{"compound": "the aqueous conversion of [ZrF3(OH)(H2O)4] (dodecahedral, singlet) to [ZrF3(OH)(H2O)2] (octahedral, singlet)", "system": "balanced by liquid water", "method": "ωB97M-V/SMD//B3LYP-D4 with 12 explicit outer waters and a learned potential's vibrations", "remark": "not checked against measurements; unsure by about 10 kJ/mol", "standard free energy change ΔG° at 25 °C [kJ/mol]": 1.0}
{"compound": "amorphous SiO2 with 4.1 OH/nm²", "system": "reaction O-H* + Hf(MeCp)2Me2 → O-Hf(MeCp)2Me* + CH4 (Hf(MeCp)2Me2 = dimethylbis(methylcyclopentadienyl)hafnium) at a full inhibitor layer of (dimethylamino)trimethylsilane (bound by SiMe3(NMe2) + H* → SiC3H9* + C2H7N; 2.8 per nm²), 1.45 nm² cell, gas at 10 Pa", "method": "transition-state theory on HSE06-D3(BJ)//r2SCAN+rVV10", "remark": "not checked against measurements; a spectator ligand has slipped on or left its metal; from a constrained structure, not a true saddle; one patch of a glass that a learned potential made; the slab has a lower form; with estimated vibrations", "log10 k_r (reverse reaction, k_r in s⁻¹) at 250 °C": 3.1}
{"compound": "polar orthorhombic (Pca21) ZrO2 with Ce on 9.38% of the cation sites", "system": "stress-free, one quasi-random Zr29Ce3O64 cell, single domain, axis 1 the long one and 3 along the polarization as counted from fluorite", "method": "r2SCAN+rVV10", "remark": "not checked against measurements", "piezoelectric modulus d33 [pm/V]": -3.4, "piezoelectric modulus d31 [pm/V]": -2.0, "piezoelectric modulus d32 [pm/V]": -2.9, "piezoelectric modulus d15 [pm/V]": -2.4, "piezoelectric modulus d24 [pm/V]": 9.1, "thin-film piezoelectric coefficient d33,f along c, substrate-clamped [pm/V]": -5.07}
{"compound": "AlMe3 adsorbed on AlN(0001), with NH2 on three in four of the top Al atoms and NH3 on the rest", "system": "coverage 1.00 per nm², intact", "method": "r2SCAN+rVV10", "remark": "the slab has an unscreened polarization field", "shortest Al(adsorbate)-N(surface) bond length [Å]": 2.09, "largest change in aluminum-carbon bond length on adsorption [Å]": 0.039}
{"compound": "W (110), bare", "system": "reaction [C5H13O2Si]* + Mo(CO)6 → [C5H13O2Si]Mo(CO)5* + CO at a full inhibitor layer of trimethoxy(propyl)silane (bound by Si(nPr)(OMe)3 → SiC5H13O2* + CH2O* + ½ H2; 2.0 per nm²), 1.48 nm² cell", "method": "rev-vdW-DF2//r2SCAN+rVV10", "remark": "not checked against measurements; the separated products may be too high", "ΔE_rxn (separated reactants → separated products) [eV]": 1.32}
{"compound": "SiGe (F-43m) with Bi on 1.56% of the Si sites (3.7×10²⁰ cm⁻³)", "system": "ordered alloy, periodic array of neutral dopants, at the undoped r2SCAN lattice, no spin-orbit coupling", "method": "TASK on r2SCAN geometries", "remark": "not checked against measurements", "conduction valley offset ΔE_L from the band edge (undoped host) [eV]": 0.541, "shift of the L-point conduction band valley relative to E_C after doping [eV]": 0.002}
{"compound": "wurtzite Al0.75Sc0.25N with Mg on 8.33% of the cation sites and Hf on 8.33% of the cation sites", "system": "stress-free, one quasi-random Al28Sc12Hf4Mg4N48 cell", "method": "r2SCAN+rVV10", "remark": "this method missed its lab check", "ion-clamped dielectric constant perpendicular to c": 5.04, "ε_∞,∥": 5.33}
{"compound": "the reaction Ru(C2H5)* + O* → Ru(CH3CH)* + OH* on Ru(10-15)", "method": "RPBE//rev-vdW-DF2", "E_a relative to separately adsorbed reactants [eV]": 1.30}
{"compound": "initially clean Al(110) after adsorption of 26.7 H atoms per nm²", "system": "removal of one surface atom as Al(g), 0.90 nm² cell", "method": "rev-vdW-DF2//r2SCAN+rVV10", "remark": "not checked against measurements; a rebuilt layer, which a real surface needn't reach; an upper bound", "lowest-energy removal cost among the sites examined, any ligands taken off the surface [eV]": 3.27}
{"compound": "α-TeO2", "space_group": "P41212", "system": "As on O's site", "method": "DD-RSH-CAM", "remark": "a further charge may be stable; this method missed its lab check", "q_max (stable charge states) [e]": 3, "minimum stable charge state [e]": -1}
{"compound": "silicon", "space_group": "Fd-3m", "system": "primary Si recoil, bonded to 4 Si, 144-atom cell at 0 K, kicked along [1 0.47 0.85], 16° from pointing at a bonded neighbour, on a line that passes 0.7 Å from the Si atom 2.3 Å ahead, one trajectory after a recoil of 14.3 eV", "method": "r2SCAN molecular dynamics", "elapsed time t at peak PE [fs]": 91.3, "recoil atom displacement at peak potential energy [Å]": 1.68, "minimum Si–Si pair separation r_min attained in the simulation box [Å]": 1.66}
{"compound": "InGaZnO4 in the amorphous phase", "system": "Zn atom (bonded to 4 O; to 5 O without the defect; 2.50 Å from the defect) at an O vacancy (charge 0; the missing O was bonded to 1 In, 1 Ga and 2 Zn; nearest metals Ga at 1.8 Å, In at 2.3 Å, Zn at 2.5 Å, Zn at 2.5 Å and Zn at 3.2 Å)", "method": "r2SCAN meta-GGA", "remark": "not checked against measurements; a learned potential made the glass; with the core hole its sign may differ", "initial-state Zn 1s core-level shift (CLS) from the mean Zn binding energy in the defect-free film [eV]": 0.22, "ΔE_B(Zn 1s, initial state) with respect to the same site in the defect-free cell [eV]": 0.64}
{"compound": "P substituting for Al at the coincidence interface of Al3Sc(111) with two sheets of graphene", "system": "one solute atom per 0.87 nm², matched at 3:16 surface cells, rotated by 30°, graphene strained by 1.8% and 1.8%", "method": "r2SCAN+rVV10", "remark": "not checked against measurements; an idealized interface, with no sites tried inside the graphene", "solute binding energy at the most stable site relative to a substitutional site in bulk Al3Sc, negative if bound [eV]": -1.22}
{"compound": "gas-phase electron-impact dissociative ionization GaH3(C2H4) + e⁻ → C2H4⁺ + GaH3 + 2e⁻", "method": "CCSD(T)//ωB97X-D3(BJ)", "remark": "not checked against measurements", "0 K thermochemical limit for the reaction [eV]": 10.79}
{"compound": "calcium-doped wurtzite ZnO (33.3% of cation sites)", "system": "stress-free, one quasi-random Zn32Ca16O48 cell, uniform polarization reversal through the layered hexagonal structure", "method": "r2SCAN+rVV10", "remark": "this method missed its lab check; real films switch at far lower fields", "intrinsic E_c from the steepest slope of the path (forward) [MV/cm]": 9.0, "intrinsic E_c from the steepest slope of the path (backward) [MV/cm]": 9.2}
{"compound": "90° H-T (head-to-tail) DW with wall plane (011) in ZrO2 (Pca2_1, No. 29)", "system": "a twin that exchanges b and c, by the operation (a,c,b)", "method": "HSE06 on r2SCAN+rVV10 geometries", "remark": "not checked against measurements", "domain wall formation energy per unit area [mJ/m²]": 232.2, "barrier for the whole wall to move one step, with oxygen staying in its cation tetrahedron [mJ/m²]": 4.4}
{"compound": "hydroxylated monoclinic HfO2(-111), with 2.3 terminal OH and 2.3 bridging OH per nm²", "system": "C atom (in C13H17HfO; bonded to 3 H and O) of the adsorbed product of the step O-H* + Hf(MeCp)2Me(OMe) → O-Hf(MeCp)2(OMe)* + CH4, coverage 0.76 per nm²", "method": "r2SCAN ΔSCF on r2SCAN+rVV10 geometries", "remark": "not checked against measurements; the product may have lower forms", "core-level C 1s binding-energy shift (relative to C bonded to 3 H and O in gaseous Hf(MeCp)2Me(OMe)) [eV]": -0.42, "initial-state part of the C 1s shift (relative to C bonded to 3 H and O in gaseous Hf(MeCp)2Me(OMe)) [eV]": 0.79, "final-state (screening) part of the C 1s shift (relative to C bonded to 3 H and O in gaseous Hf(MeCp)2Me(OMe)) [eV]": -1.21}
{"compound": "amorphous Al2O3 with 7.2 OH per nm²", "system": "reaction O-H* + MoO2Cl2 → O-MoO2Cl* + HCl at a full inhibitor layer of phenol (bound by phenol + OH* → C6H5O* + H2O; 3.6 per nm²), 1.11 nm² cell", "method": "r2SCAN+rVV10", "remark": "not checked against measurements; one patch of a glass that a learned potential made; the separated products may be too high; the slab has a lower form", "ΔE_rxn (separated reactants → separated products) [eV]": -0.10}
{"compound": "LuNiAl4", "space_group": "Cmcm", "system": "r2SCAN structure, axes a < c < b", "method": "HSE06 hybrid DFT", "ρ₀λ product along a (constant mean free path approximation) [×10⁻¹⁶ Ω m²]": 11.7, "ρ₀λ product along b (constant mean free path approximation) [×10⁻¹⁶ Ω m²]": 36.4, "resistivity–mean free path product for transport along c, constant-λ approximation [×10⁻¹⁶ Ω m²]": 14.4, "resistivity times electron mean free path (same λ for all states, from the directional mean of the conductivity) [×10⁻¹⁶ Ω m²]": 16.5}
{"compound": "amorphous Si3N4 surface with 4.3 NH2 nm⁻² and 4.3 NH nm⁻²", "system": "bis(ethylcyclopentadienyl)ruthenium adsorbed on a full inhibitor layer of butylamine (bound by BuNH2 → C4H11N*; 1.7 per nm²), less one molecule per cell,, 1.16 nm² cell", "method": "HSE06-D3(BJ)//r2SCAN+rVV10", "remark": "not checked against measurements; one patch of a glass that a learned potential made; the slab has a lower form", "molecular adsorption energy (negative if bound) [eV]": -1.13}
{"compound": "gaseous WF2Cl2⁻", "system": "doublet, anion of: dichlorodifluorotungsten", "method": "ωB97X-D3(BJ)", "zero point energy (ZPE) [eV]": 0.169, "lowest harmonic frequency [cm-1]": 81, "highest ν_harm [cm-1]": 669}
{"compound": "reaction dmap* + H2O* → Hdmap* + OH* on Cu(111)", "system": "Hdmap: 1-dimethylamino-2-propanol, dmap: 1-dimethylamino-2-propoxide", "method": "optB88-vdW//rev-vdW-DF2", "remark": "the same calculation in rev-vdW-DF2 missed its lab check; the top lies below the separated reactants or products", "E_a relative to separately adsorbed reactants [eV]": 0.21}
{"compound": "cadmium telluride", "space_group": "F-43m", "system": "in shear on (111) along [11-2], other stresses relaxed", "method": "r2SCAN meta-GGA", "E_strain at shear strain γ = 56% [meV per atom]": 182.4}
{"compound": "decomposition of adsorbed cyclo[C(CH)CCHCHCH] to adsorbed cyclo[C(CH)CCCHCH] and adsorbed H on Si-terminated PtSi(011) (cell axes b < a < c)", "method": "harmonic transition-state theory on r2SCAN+rVV10//rev-vdW-DF2", "remark": "the same calculation in rev-vdW-DF2 missed its lab check on barriers", "log10 k_fwd (s⁻¹) at 200 °C": -10.6, "log10 k_fwd (s⁻¹) at 300 °C": -6.6, "log10 k_fwd (s⁻¹) at 400 °C": -3.7, "log10 of the site-normalized backward rate constant in s⁻¹ at unit coverages, 300 °C": -2.7}
{"compound": "hexagonal ZnO (P63mc) with Zr substituting for 2.78% of the Zn atoms (1.2×10²¹ cm⁻³)", "system": "periodic array of neutral dopants, at the undoped r2SCAN lattice, no spin-orbit coupling", "method": "TASK on r2SCAN geometries", "remark": "the same calculation in HSE06 missed its lab check", "calculated doping-induced band gap change between the host-like band edges [eV]": -0.119}
{"compound": "gas-phase reaction Li(OEt) → Li(OH) + C2H4", "method": "r2SCAN-D4//PBE0-D3(BJ)", "remark": "not checked against measurements", "one-step enthalpic barrier at 298 K [kJ/mol]": 235.4}
{"compound": "gas-phase dissociative ionization e⁻ + CuH(vtms) → CuH + SiMe3(vinyl)⁺ + 2 e⁻", "system": "vtms: vinyltrimethylsilane", "method": "ωB97M-V//ωB97X-D3(BJ)", "remark": "not checked against measurements", "0 K thermochemical limit for the reaction [eV]": 10.27}
{"compound": "aqueous [Fe(C2H8NO)2(OH)2(H2O)2]³⁺", "system": "octahedral, sextet, ligand bound by 2 alcohol OH, protonated at amine N ×2 and coordinated alcohol O ×2; ligand, in any protonation state: ethanolamine", "method": "ωB97M-V/SMD//B3LYP-D4 with no outer waters", "lowest Wiberg bond order from Fe to the ligand's alcohol OH": 0.14, "highest Wiberg bond order from Fe to the ligand's alcohol OH": 0.20, "lowest Fe–OH Wiberg bond index": 0.53, "highest Wiberg bond index (WBI) between Fe and a hydroxide ligand": 0.54, "smallest Wiberg bond order among the Fe–OH2 bonds": 0.16, "maximum iron–water bond order (Wiberg)": 0.20}
{"compound": "a-In–Ga–Zn–O with cation ratio In:Ga:Zn = 1:2:1", "system": "O atom (bonded to 2 In and 1 Ga; 3.89 Å from the defect) at interstitial H (charge -1; as a hydroxyl; nearest metals Zn at 2.3 Å, Zn at 2.4 Å, Ga at 2.5 Å, In at 2.7 Å and In at 3.0 Å)", "method": "r2SCAN meta-GGA", "remark": "not checked against measurements; a learned potential made the glass; metals trap two of the electrons, and in HSE06 such forms are almost never as stable as charge +1; without the cell's charged background, about 0.2 eV higher per unit of positive charge; with the core hole its sign may differ", "initial-state O 1s core-level shift (CLS) from the mean O binding energy in the defect-free film [eV]": -0.42, "ΔE_B(O 1s, initial state) with respect to the same site in the defect-free cell [eV]": -0.03}
{"compound": "cubic indium phosphide", "space_group": "F-43m", "system": "point defect Si_P, charge -1, no free-carrier scattering, 1e20 defects/cm³", "method": "r2SCAN + T-matrix and Boltzmann transport", "remark": "this method missed its lab check on dopants that give free carriers; the change in the bonds probably reaches beyond the atoms calculated", "average defect scattering rate of 0.5 THz phonons from mass contrast alone [ns⁻¹]": 3.2e-05, "average defect scattering rate of 1 THz phonons from mass contrast alone [ns⁻¹]": 0.00065, "average defect scattering rate of 1.5 THz phonons from mass contrast alone [ns⁻¹]": 0.0058, "average defect scattering rate of 2 THz phonons from mass contrast alone [ns⁻¹]": 0.028, "average defect scattering rate of 3 THz phonons from mass contrast alone [ns⁻¹]": 0.018}
{"compound": "gaseous TiF4(CO)", "system": "name: carbonyltetrafluorotitanium", "method": "PBE0-D3(BJ)//ωB97X-D3(BJ)", "remark": "not checked against measurements; DFT may falsely share the charge between the ion's pieces", "adiabatic ionization energy (AIE) with the cation as a loose complex of fragments [eV]": 12.07}
{"compound": "Si(001)-(2×1):H surface, apart from the reacting sites", "system": "reaction Si2H6(g) → SiH3* + SiH3* (dissociative adsorption; SiH3 goes to the As atom and SiH3 to the Si atom) at the two atoms of one dimer (bare Si and bare As), 2.36 nm² cell", "method": "transition-state theory on HSE06-D3(BJ)//r2SCAN+rVV10", "remark": "r2SCAN+rVV10 missed its lab check on barriers", "log10 of the surface reaction rate constant in s⁻¹, starting from the adsorbed state, at 800 °C": 10.2, "log10 of the surface reaction rate constant in s⁻¹, starting from the adsorbed state, at 1000 °C": 10.6}